Simulation summary

Fe2IrAl3 (P4/mmm) by r2SCAN -> volume per atom 12.2 Å³/atom
Ag₂HgO₄ (I4₁/a) by MACE-MPA-0 (machine-learned potential) -> second-order elastic constant C44 29.14 GPa, Voigt-Reuss-Hill Poisson ratio ν_VRH 0.347, polycrystalline longitudinal sound velocity 3.714 km/s, transverse wave speed cT in a polycrystalline solid 1.795 km/s, Debye temperature ΘD from the average sound velocity 251.8 K
Hf₂MnIr (P4/mmm) by PBEsol+DMFT -> largest persistent d-electron local moment in the paramagnet 0.126 μ_B, maximum equal-time d-shell moment 1.719 μ_B, QP mass enhancement 1.085
Cd3HgZn3S7 (R3m), neutral Cd-on-Zn antisite (site 3 of 3), 42-atom cell, from the pure elements by PBEsol -> formation energy 0.23 eV
PtAu₃ (I4/mmm), (100) surface, 10.3 Å film by PET-OMAD-S (machine-learned potential) -> surface energy per unit area 1.44 J m-2
Ca₂MgZn₄Al₃ (P4̄m2), V_Zn⁰ (site 2 of 3), 30-atom cell by HSE06 -> density of states within about 0.4 eV of the Fermi energy 0.380 states/eV per atom
MgScTiS₄ (Imma), Co_Ti, 1 in 4 by PBEsol+DMFT -> largest persistent d-electron local moment in the paramagnet 2.031 μ_B, maximum equal-time d-shell moment 2.150 μ_B
Ba₄GeBr₄ (C2/m), Ge_Br⁰ (5-fold site), 27-atom cell by PBEsol (remark: doubtful: the moment doesn't fit the electron count, so bands are partly filled on this k-mesh) -> M_tot per cell 1.998 μ_B, maximum local spin moment 0.733 μ_B
PbO₂ (Pnma), (001) surface, 8.5 Å film by HSE06 (remark: doubtful: the cells may differ in a second way, such as a distortion that only some of them made, so their differences needn't come from the stated change) -> IP 9.00 eV
Pd₂NiSn₄ (R3̄m), (112̄0) surface, 10.5 Å film by PET-OMat-S (machine-learned potential) -> surface energy per unit area 0.73 J m-2
GaAl₂P₃ (C222₁) by MACE-MPA-0+D3(BJ) (machine-learned potential) -> formation energy per atom -0.52 eV per atom
Sc₅SiS₅ (C2/m), V_Sc⁰ (site 3 of 3), 44-atom cell, from the pure elements by vdW-DF3-opt1 (remark: doubtful: it includes the strain energy of another functional's geometry) -> formation energy 4.48 eV
B₄PAsSb₂ (Pmm2), S_As, 1 in 8 by r2SCAN -> lattice constant a 3.502 Å, unit-cell parameter b 3.510 Å, c-axis length 9.877 Å, mean distance between the dopant and its 4 nearest neighbours 2.066 Å, per-atom volume change ΔV/V0 -0.497 %
Rh₄InSn₆ (I4̄2m), (001) surface, 4.8 Å film by r2SCAN -> surface energy per unit area 1.09 J m-2
Zn₂ZrF₈ (C2/m), (001) surface, 8.5 Å film by HSE06 -> mean nearest-neighbour (NN) spacing 1.985 Å, separation of the film's two opposite outermost atomic planes 6.888 Å, shortest interatomic distance 1.915 Å
ordered MoS₀.₅SeTe₀.₅ (P6̄m2) by r2SCAN+D3(BJ) -> formation energy per atom -0.67 eV per atom